Calculated properties

With PBEsol + Kubo-Greenwood, we obtain for randomly distributed Pt_Ru substitutional defects in RuAl (space group No. 221) (mean over directions with stationary atoms, defect-to-lattice-site ratio 11.8:100, or 24% of the ruthenium positions) a residual resistivity of 14.0 μΩ cm and a residual resistivity per defect concentration of 1.2 μΩ cm per % of sites.
With r2SCAN + Kubo-Greenwood on PBEsol geometries, we obtain for randomly distributed Sn_Si substitutional defects in TiSi2 (space group No. 70) (mean over directions with stationary atoms, defect-to-lattice-site ratio 2.9:100, or 4% of the silicon positions) (remark: the extrapolation to zero broadening is over 20% unsure; may be somewhat high, as the method gives the perfect crystal a resistivity too) a residual resistivity of 7.2 μΩ cm and a residual resistivity per defect concentration of 2.5 μΩ cm per % of sites.
Calculations on randomly distributed Ta_Al substitutional defects in CuAl2 (space group No. 140) (mean over directions with stationary atoms, defect-to-lattice-site ratio 6.2:100, or 9% of the aluminum positions) with PBEsol + Kubo-Greenwood yield a residual resistivity of 73.1 μΩ cm and a residual resistivity per defect concentration of 12 μΩ cm per % of sites.
Calculations on a-Rh50Ti50 (simulated melt quench, clamped nuclei) with PBEsol + Kubo-Greenwood (remark: the same calculation in r2SCAN missed its lab check on glasses; a learned potential made the glass) yield a residual resistivity of 180 μΩ cm.
With LDA + Kubo-Greenwood on PBEsol geometries, we obtain for randomly distributed P_Al substitutional defects in Al3Sc (space group No. 221) (mean over directions with stationary atoms, defect-to-lattice-site ratio 5.8:100, or 8% of the aluminum positions) a residual resistivity of 40.3 μΩ cm and a residual resistivity per defect concentration of 7.0 μΩ cm per % of sites.
Calculations on randomly placed Ti atoms on Ni sites in NiSi (space group Pnma) (3.1 per 100 lattice sites, or 6% of the Ni sites, atoms at rest, averaged over directions) with LDA + Kubo-Greenwood on PBEsol geometries yield a residual resistivity of 110 μΩ cm and a residual resistivity per defect concentration of 35 μΩ cm per % of sites.
Calculations on randomly distributed Zn_W substitutional defects in W (space group No. 229) (concentration of 6.0 per 100 host sites, no thermal vibrations, isotropic average) with r2SCAN + Kubo-Greenwood on PBEsol geometries (remark: spin-orbit coupling, which is left out, would probably raise it) yield a residual resistivity of 49.5 μΩ cm and a residual resistivity per defect concentration of 8.2 μΩ cm per % of sites.
Calculations on a-Co35Ti65 (melt-quench structure, FM start, frozen ions, spin-up and spin-down conductivities added) with PBEsol + Kubo-Greenwood (remark: this method missed its lab check on glasses; spin mixing could raise it; a learned potential made the glass) yield a residual resistivity of 160 μΩ cm.
Calculations on randomly distributed Pd_Rh substitutional defects in Rh (space group No. 225) (concentration of 25.0 per 100 host sites, no thermal vibrations, isotropic average) with r2SCAN + Kubo-Greenwood on PBEsol geometries yield a residual resistivity of 13.8 μΩ cm and a residual resistivity per defect concentration of 0.55 μΩ cm per % of sites.
With PBEsol + Kubo-Greenwood, we obtain for randomly distributed Ir_Ru substitutional defects in Ru (space group No. 194) (concentration of 25.0 per 100 host sites, no thermal vibrations, isotropic average) (remark: the extrapolation to zero broadening is over 20% unsure; spin-orbit coupling, which is left out, would probably raise it) a residual resistivity of 3.8 μΩ cm and a residual resistivity per defect concentration of 0.15 μΩ cm per % of sites.